Q: What does B2GP-PLYP-D3(BJ)//ωB97X-D3(BJ) give for gaseous MnCp(CO)2(N2) (name: dicarbonyl(cyclopentadienyl)(dinitrogen)manganese) (remark: not checked against measurements)?
A: The vertical ionization energy is 8.17 eV.

Task: estimate the ωB97M-V//ωB97X-D3(BJ) result for gaseous Cu(acac)(thf) (name: (acetylacetonato)(tetrahydrofuran)copper) (remark: not checked against measurements; the double hybrid and the other functionals disagree).
Answer: vertical ionization energy 6.84 eV

Q: What does r²SCAN-D4//ωB97X-D3(BJ) give for gaseous LaCl3(NMe3) (name: trichloro(trimethylamine)lanthanum) (remark: not checked against measurements)?
A: The vertical ionization energy is 9.52 eV, the adiabatic ionization energy (cation is a weakly bound complex of fragments) is 8.21 eV, the adiabatic electron affinity is 0.62 eV and the vertical photodetachment energy of the anion is 1.24 eV.

Q: What does r²SCAN-D4//ωB97X-D3(BJ) give for gaseous Co(CF3)(CO)4 (name: tetracarbonyl(trifluoromethyl)cobalt) (remark: not checked against measurements; the double hybrid and the other functionals disagree)?
A: The vertical ionization energy is 9.23 eV, the IP_ad is 8.69 eV, the vertical electron affinity is 0.48 eV, the adiabatic electron affinity is 1.49 eV and the vertical photodetachment energy of the anion is 2.54 eV.

Q: What does B2GP-PLYP-D3(BJ)//ωB97X-D3(BJ) give for gaseous S(OH)(OtBu) (name: (tert-butoxo)(hydroxo)sulfur) (remark: not checked against measurements)?
A: The vertical ionization energy is 8.52 eV, the IP_ad is 7.87 eV, the adiabatic electron affinity (AEA) for forming the rearranged anion is 1.32 eV and the vertical detachment energy of the rearranged anion is 2.06 eV.

Task: estimate the ωB97M-V//ωB97X-D3(BJ) result for gaseous VEt4 (name: tetraethylvanadium) (remark: not checked against measurements).
Answer: vertical ionization energy 6.90 eV, IE_ad (rearranged cation structure) 5.51 eV, vertical electron affinity 1.02 eV, adiabatic electron affinity 1.56 eV and vertical photodetachment energy of the anion 1.91 eV

Q: What does PBE0-D3(BJ)//ωB97X-D3(BJ) give for gaseous Sb(OH)(OiPr)2 (name: hydroxodiisopropoxoantimony) (remark: not checked against measurements)?
A: The vertical ionization energy is 9.21 eV, the IP_ad is 8.76 eV, the adiabatic electron affinity is 0.41 eV and the vertical photodetachment energy of the anion is 2.01 eV.

Q: What does ωB97M-V//ωB97X-D3(BJ) give for gaseous Ge(dmae)2 (name: bis(2-dimethylaminoethoxo)germanium) (remark: not checked against measurements)?
A: The vertical ionization energy is 7.26 eV and the IP_ad is 6.50 eV.

Task: estimate the CCSD(T)//ωB97X-D3(BJ) result for gaseous SnMe3(NHMe) (name: trimethyl(methylamido)tin) (remark: not checked against measurements).
Answer: vertical ionization energy 8.21 eV and IP_ad 7.55 eV

Task: estimate the B2GP-PLYP-D3(BJ)//ωB97X-D3(BJ) result for gaseous ZrCl3(NiPr2) (name: trichloro(diisopropylamido)zirconium) (remark: not checked against measurements).
Answer: vertical ionization energy 8.86 eV, IP_ad 8.30 eV, vertical electron affinity 0.27 eV, adiabatic electron affinity 0.89 eV and vertical photodetachment energy of the anion 1.44 eV

Q: What does PBE0-D3(BJ)//ωB97X-D3(BJ) give for gaseous NbF5(PMe3) (name: pentafluoro(trimethylphosphine)niobium) (remark: not checked against measurements)?
A: The vertical ionization energy is 9.92 eV, the adiabatic ionization energy (cation is a weakly bound complex of fragments) is 8.44 eV, the vertical electron affinity is 0.58 eV, the adiabatic electron affinity is 1.30 eV and the vertical photodetachment energy of the anion is 1.95 eV.